First-principles data

Q: What does DFT (r2SCAN) give for Cd2Hg2MgS5 (R3m, rhombohedral) (at a pressure of 6 GPa)?
A: The harmonic mean of the directional hole effective masses is 0.316 m_e.

Q: What does DFT-PBEsol give for Bi2HgSn (P42/mmc, tetragonal)?
A: The volume per atom is 28 Å^3/atom.

Q: What does PBEsol+SOC give for GaGePt6 (I-42m, tetragonal) (-1.6% (001) biaxial strain)?
A: The calculated band gap E_g is 0.0 eV.

Q: What does DFT (r2SCAN) give for CrGa (Pm-3m) (-0.8% uniaxial strain along [111])?
A: The electronic density of states near the Fermi level (within about 0.4 eV) is 0.359 states/eV per atom, the largest on-site spin moment is 3.649 Bohr magnetons, the strain-induced change in total energy is 0.614 meV atom⁻¹ and the applied uniaxial stress (σ > 0 for tension) is -1.627 GPa.

Task: estimate the rev-vdW-DF2 result for cyclooctasulfur monoxide (S8O) (Pca21, orthorhombic) (at a pressure of 2 GPa) (remark: doubtful).
Answer: harmonic mean of the directional hole effective masses 1.336 m_e

Task: estimate the DFT (r2SCAN) result for EuFCl (P4/nmm).
Answer: conduction-band effective mass 0.70 m_e

Q: What does PBEsol+SOC give for Hg2U (P6/mmm, hexagonal)?
A: The electronic density of states near the Fermi level (within about 0.2 eV) is 1.612 states/eV per atom, the largest on-site spin moment is 2.656 Bohr magnetons and the magnitude of the largest atomic orbital magnetic moment is 1.952 Bohr magnetons.

Q: What does DFT-PBEsol give for As3Ga8P4Sb (P3m1, trigonal)?
A: The volume per atom is 22 Å^3/atom.

Task: estimate the vdW-DF3-opt1 result for Ta8Nb2Pd (C2/m).
Answer: electronic density of states near the Fermi level (within about 0.4 eV) 0.985 states/eV per atom

Q: What does DFT (r2SCAN) give for Al2As3B3Sb2 (Imm2, orthorhombic) (uniaxial strain ∥ [010]: +1%)?
A: The volume per atom is 19 Å^3/atom.

Task: estimate the DFT (r2SCAN) result for Ge4S3Se2Sn (I4/mmm, tetragonal) (at a pressure of 1 GPa).
Answer: calculated band gap E_g 0.0 eV

Q: What does PBEsol+SOC give for PuRh2Si2 (I4/mmm, tetragonal) (+2% (100) biaxial strain) (remark: not the ground state)?
A: The magnetic moment per atom is 1.0 μ_B/atom.